Simulation summary

At the DFT-r2SCAN level, the (110) face of full-Heusler Fe$_{2}$NbGa (remark: on (110), next to Fe and Nb) shows a barrier to splitting adsorbed CH4 in r2SCAN of 0.76 eV, a barrier to splitting gaseous CH4 in r2SCAN of 0.64 eV, an energy of CH4's fragments side by side in r2SCAN of -0.40 eV and a transition-state energy for splitting CH4 in r2SCAN of 0.64 eV.
According to an optimally tuned hybrid (PBE-based, with a spin-orbit correction), PbZnIn2O6 [R3] has a calculated excess of the least direct gap over the band gap, by the optimally tuned hybrid of 0.00 eV.
At the the study of a defect in HSE06 (with r²SCAN's lattice and size correction) level, Sc on Hf's site in Na3LiHf2S6 [C2/m] shows a defect's donor level by HSE06, below the conduction-band bottom of 2.25 eV, a defect's acceptor level by HSE06, above the valence-band top of 0.76 eV and a defect's deepest level by HSE06, from the nearer band edge of 0.76 eV.
At the r²SCAN+rVV10 level, ordered Ba$_{0.5}$Ca$_{0.5}$Sb$_{2}$ [Pm, No. 6] shows a volume of 32.2 Å³/atom.
According to DFT-r2SCAN, Ho$_{4}$Ni$_{10}$In$_{21}$ [C2/m, No. 12] has a density of 9.05 g/cm³, an energy above competing phases of 20 meV/atom and a states at Fermi level of 0.32 per eV per atom.
At the DFT-r2SCAN level, HoMgIn [P-62m] shows a formation energy of -0.50 eV/atom.
According to DFT-r2SCAN, Ca$_{3}$Ni$_{2}$O$_{7}$ [Cmc2$_{1}$, No. 36] has a shear modulus of 74 GPa and a Young's modulus of 192 GPa.
At the DFT-r2SCAN level, NaMoN$_{2}$ [Pbca, No. 61] shows a density of 4.10 g/cm³, an energy above competing phases of 68 meV/atom, a cohesive energy of 4.54 eV/atom and a states at Fermi level of 0.40 per eV per atom.
At the DFT-r2SCAN level, a single sulfur impurity atom in TiVC$_{2}$ [R-3m, No. 166] shows a heat of solution of S on C's site of 0.27 eV, a heat of solution of S on C's site at saturation of 2.06 eV and a change of volume by one atom of S on C's site of 10.4 Å³.
According to r²SCAN+U, CuV2O6 [P-1] has a shear modulus of 28 GPa and a Young's modulus of 69 GPa.
At the DFT-r2SCAN level, the (310) face of Tb$_{3}$Cu$_{2}$Ge$_{4}$ [C2/m, No. 12] shows a surface energy of 1.14 J/m2.
At the DD-r²SCANH with spin-orbit coupling level, Mg3ZnTe4 [P-43m] shows a calculated band gap of 3.12 eV.
At the RPBE level, the (001) face of Li$_{3}$Ag$_{2}$ [P4/mmm, No. 123] (remark: on the first side of (001), with the saddle 0.20 eV below the gas) shows a barrier to splitting gaseous CO in RPBE of 0.00 eV.
At the the study of a defect (r²SCAN+rVV10, against HSE06's band edges, with one trapped carrier's self-interaction removed) level, the Ta$_{\mathrm{Se}}$ defect in Au$_{2}$(SeO$_{3}$)$_{2}$(SeO$_{4}$) [Cmc2$_{1}$, No. 36] shows a defect's formation energy in mid-gap, under the growth that favours it of 1.82 eV.
At the DFT-r2SCAN level, the (11-20) surface of Ta5W2 [R-3m] shows a work function of 4.87 eV.
According to DFT-r2SCAN, Ti3Te4 [C2/m] has a mean surface energy of the equilibrium shape of 0.349 J/m², a share of the equilibrium shape on its main form of face of 55 %, a flatness of the equilibrium shape of 2.32, an elongation of the equilibrium shape of 1.03, a sphericity of the equilibrium shape of 0.77 and a formation energy of a 5 nm particle of -0.777 eV per atom.
According to DFT-HSE06, strontium metaborate [Pbcn, No. 60] has a calculated least direct gap of 6.84 eV, a density of 3.30 g/cm³ and an energy above competing phases of 7 meV/atom.
At the DFT-r2SCAN level, the neutral V$_{\mathrm{B}}$ defect in copper(I) tetracyanoborate [P-43m, No. 215] (boron chemical potential at its upper limit) shows a formation energy of 5.11 eV.
According to DFT-r2SCAN, iron sesquioxide [Ia-3, No. 206] has a net magnetic moment of 0.00 μB/atom. In the lab, Fe2O3 (γ, spinel, Fd-3m) shows a saturation moment per atom of 0.46 μB.
According to HSE06+D3, AgScS$_{2}$ [R3m, No. 160] has a calculated least direct gap of 2.94 eV, a density of 4.51 g/cm³ and an energy above competing phases of 21 meV/atom.
At the r²SCAN, from the Fermi surface level, Ta$_{2}$Ni$_{3}$Ge [P6$_{3}$/mmc, No. 194] shows a mean plasma frequency of 3.20 eV.
According to DFT-r2SCAN, Ca$_{12}$RuV$_{7}$O$_{32}$ [P1, No. 1] has a bulk modulus of 90 GPa.
According to DFT-r2SCAN, Cu$_{2}$ZnSnSeS$_{3}$ [Cm, No. 8] has a net magnetic moment of 0.00 μB/atom.
According to DFT-r2SCAN, Sr$_{32}$ZrV$_{7}$N$_{32}$ [P1, No. 1] (remark: the magnetic order is undecided) has a largest atomic moment of 0.03 μB and a magnetisation of 0.01 T.